Calculated properties

Crystal & Symmetry & Theory & Formation energy per atom [eV per atom] \\
\hline
PdPt$_{2}$Cu & Cmmm, #65 & r2SCAN & -0.11 \\
Ti$_{2}$W$_{2}$AlC$_{3}$ & R$\bar{3}$m, #166 & r2SCAN & -0.58 \\
Cu15Si4 & I-43d & r2SCAN & -0.08 \\
LiSn$_{4}$Se$_{8}$ & R$\bar{3}$m, #166 & r2SCAN & -0.53 \\
CdPtO$_{2}$(OH)$_{2}$ & C2/c, #15 & r2SCAN+rVV10 & -1.00 \\
Mg$_{3}$Te$_{2}$I$_{2}$ & P$\bar{3}$m1, #164 & r2SCAN & -1.09 \\
CsTi$_{9}$Nb$_{6}$N$_{18}$ & P$\bar{3}$1m, #162 & r2SCAN & -1.49 \\
Ir4Si3As2Te3 & P1 & r2SCAN+rVV10 & -0.52 \\
Cs$_{2}$AgYCl$_{6}$ & Fm$\bar{3}$m, #225 & r2SCAN+rVV10 & -2.23 \\
NiPt$_{3}$ & P$\bar{3}$m1, #164 & r2SCAN & -0.09 \\
KNaSr$_{2}$Ir$_{6}$Si$_{6}$ & P4mm, #99 & r2SCAN+rVV10 & -0.77 \\
Li2HgGeO4 & I-42m & HSE06 & -1.58 \\
Tl$_{2}$SbF$_{7}$ & P$\bar{1}$, #2 & r2SCAN & -2.36 \\
calcium thioaluminate (CaAl$_{2}$S$_{4}$) & Pnma, #62 & r2SCAN & -1.61 \\
In$_{2}$Ga$_{3}$AlAs$_{6}$ & P1, #1 & r2SCAN+rVV10 & -0.43 \\
La$_{12}$Mo$_{11}$O$_{36}$ & P$\bar{1}$, #2 & r2SCAN+U & -2.97 \\